HSE12 predicts that ZnHgGe2P3As in P1 (remark: doubtful: it includes the strain energy of another functional's geometry) has an enthalpy of mixing ΔH_mix from the C2 end members Hg₂Ge₂P₃As and Zn₂Ge₂P₃As of 4.246 meV/atom.